DFT results

We ran r²SCAN on SrPt₄In (F-43m, No. 216) and found that its electrons per atom (filled shells, Pt 5d) is 9.1, its band centre from the Fermi level (filled shells, Pt 5d) is -3.03 eV, its electrons per atom (filled shells, In 5s) is 1.5, its band centre from the Fermi level (filled shells, In 5s) is -4.80 eV, its electrons per atom (filled shells, In 5p) is 1.8 and its band centre from the Fermi level (filled shells, In 5p) is -3.79 eV.
When Rb4CdBr6 (R-3c) is calculated with r2SCAN+rVV10, the electrons per atom (filled shells, Rb 4p) is 6.0, the band centre from the valence band top (filled shells, Rb 4p) is -9.00 eV, the electrons per atom (filled shells, Cd 4d) is 10, the band centre from the valence band top (filled shells, Cd 4d) is -6.79 eV, the electrons per atom (filled shells, Br 4p) is 5.7 and the band centre from the valence band top (filled shells, Br 4p) is -0.84 eV.
When Tb₃Pt₂Ga₉ (Immm, No. 71) is calculated with r²SCAN, the electrons per atom (filled shells, Tb 5d) is 2.2, the band centre from the Fermi level (filled shells, Tb 5d) is -2.66 eV, the electrons per atom (filled shells, Pt 5d) is 8.9, the band centre from the Fermi level (filled shells, Pt 5d) is -3.92 eV, the electrons per atom (filled shells, Ga 4s) is 1.0 and the band centre from the Fermi level (filled shells, Ga 4s) is -7.05 eV.
We ran r2SCAN+rVV10 on C₅H₆O₄Zn (P2/c, No. 13) and found that its electrons per atom (filled shells, O 2p) is 4.8 and its band centre from the valence band top (filled shells, O 2p) is -3.03 eV.
When MnP₂S₈ (P-1, No. 2) is calculated with r2SCAN+rVV10, the electrons per atom (filled shells, Mn 3d) is 5.3, the band centre from the valence band top (filled shells, Mn 3d) is -3.38 eV, the electrons per atom (filled shells, P 3p) is 2.8, the electrons per atom (filled shells, S 3p) is 4.4 and the band centre from the valence band top (filled shells, S 3p) is -2.98 eV.
When K₃Ac₂BiO₆ (C2/m, No. 12) is calculated with r²SCAN, the electrons per atom (filled shells, K 3p) is 5.9, the band centre from the valence band top (filled shells, K 3p) is -12.92 eV, the electrons per atom (filled shells, Bi 6s) is 1.8, the band centre from the valence band top (filled shells, Bi 6s) is -8.11 eV, the electrons per atom (filled shells, Bi 6p) is 1.4 and the band centre from the valence band top (filled shells, Bi 6p) is -3.02 eV.
We ran r²SCAN on Ni₆ZnSb (P-6m2, No. 187) and found that its electrons per atom (filled shells, Sb 5p) is 3.6 and its band centre from the Fermi level (filled shells, Sb 5p) is -5.49 eV.
We ran r²SCAN on W₆AlSi (Pm-3, No. 200) and found that its electrons per atom (filled shells, W 5d) is 5.1, its band centre from the Fermi level (filled shells, W 5d) is -3.27 eV, its electrons per atom (filled shells, Al 3p) is 2.4, its band centre from the Fermi level (filled shells, Al 3p) is -4.07 eV, its electrons per atom (filled shells, Si 3p) is 2.9 and its band centre from the Fermi level (filled shells, Si 3p) is -4.87 eV.
When Sc₅ZrIn₃ (P6₃/mcm, No. 193) is calculated with r²SCAN, the electrons per atom (filled shells, Sc 3d) is 1.8, the band centre from the Fermi level (filled shells, Sc 3d) is -1.31 eV, the electrons per atom (filled shells, Zr 4d) is 3.1, the band centre from the Fermi level (filled shells, Zr 4d) is -1.29 eV, the electrons per atom (filled shells, In 5s) is 1.2 and the band centre from the Fermi level (filled shells, In 5s) is -5.92 eV.
We ran r²SCAN on MoZn (P2₁/m, No. 11) and found that its electrons per atom (filled shells, Mo 4d) is 5.5, its band centre from the Fermi level (filled shells, Mo 4d) is -2.50 eV, its electrons per atom (filled shells, Zn 3d) is 9.9 and its band centre from the Fermi level (filled shells, Zn 3d) is -7.56 eV.
We ran r2SCAN+U on K₂SrNp₂O₇ (I4/mmm, No. 139) and found that its electrons per atom (filled shells, K 3p) is 6.0, its band centre from the valence band top (filled shells, K 3p) is -13.83 eV, its electrons per atom (filled shells, Np 6d) is 1.6, its band centre from the valence band top (filled shells, Np 6d) is -4.41 eV, its electrons per atom (filled shells, Np 5f) is 3.6 and its band centre from the valence band top (filled shells, Np 5f) is -2.05 eV.
We ran r²SCAN on AcRh2Sn (R-3m) and found that its electrons per atom (filled shells, Sn 5s) is 1.2, its band centre from the Fermi level (filled shells, Sn 5s) is -8.25 eV, its electrons per atom (filled shells, Sn 5p) is 2.6 and its band centre from the Fermi level (filled shells, Sn 5p) is -3.28 eV.
When ScHfFeIr (F-43m, No. 216) is calculated with r²SCAN, the electrons per atom (filled shells, Ir 5d) is 8.0 and the band centre from the Fermi level (filled shells, Ir 5d) is -3.35 eV.
We ran r²SCAN on Cu₃AsO₄ (I-42m, No. 121) and found that its electrons per atom (filled shells, Cu 3d) is 9.8, its band centre from the Fermi level (filled shells, Cu 3d) is -0.96 eV, its electrons per atom (filled shells, As 4s) is 0.6, its band centre from the Fermi level (filled shells, As 4s) is -11.53 eV, its electrons per atom (filled shells, As 4p) is 1.3 and its band centre from the Fermi level (filled shells, As 4p) is -7.96 eV.
We ran r2SCAN+rVV10 on K₄Ce₃AcSe₈ (R-3m, No. 166) and found that its electrons per atom (filled shells, Ac 5f) is 0.4, its band centre from the valence band top (filled shells, Ac 5f) is -2.30 eV, its electrons per atom (filled shells, Se 4p) is 4.8 and its band centre from the valence band top (filled shells, Se 4p) is -2.55 eV.
When SrPd2AsH (Cmcm) is calculated with r²SCAN, the electrons per atom (filled shells, H 1s) is 1.3 and the band centre from the Fermi level (filled shells, H 1s) is -5.24 eV.